Computed values

Cs2TlSbI6 (C2/m) by r2SCAN -> net magnetic moment μ 0.0 μ_B/atom
ZrAl3C3 (R3m) by r2SCAN -> net magnetic moment μ 0.0 μ_B/atom
CoRhPd2Sn4 (Pm) by r2SCAN -> net magnetic moment μ 0.0 μ_B/atom
Cr1 O6 Ti1 V1 (P42nm) by PBE -> net magnetic moment μ 0.3 μ_B/atom
Cu1 Li1 O6 Ta2 (R3) by r2SCAN -> net magnetic moment μ 0.0 μ_B/atom
Ag1 Cr1 O5 S1 (C2/c) by r²SCAN+U -> net magnetic moment μ 0.0 μ_B/atom
Cu3MgS4 (P-4m2) by r²SCAN+rVV10 -> net magnetic moment μ 0.0 μ_B/atom
CuH4TeO6 (C2) by PBE -> net magnetic moment μ 0.0 μ_B/atom
Li2 Mg1 Se4 Si1 (Pna21) by r²SCAN+rVV10 -> net magnetic moment μ 0.0 μ_B/atom
F2 K1 Na1 (I41/amd) by r2SCAN -> net magnetic moment μ 0.0 μ_B/atom
Co2 Nb1 Zn1 (Fm-3m) by r2SCAN -> net magnetic moment μ 0.0 μ_B/atom
wurtzite magnesium sulphide by r2SCAN -> net magnetic moment μ 0.0 μ_B/atom